We ran r2SCAN on the Br(S) defect (site 5 of 5) in monoclinic Zr4S5SeTe2 [Pm, #6] (1/15 substitution) (remark: doubtful: it includes the strain energy of another functional's geometry) and found that its substitution energy is 0.18 eV.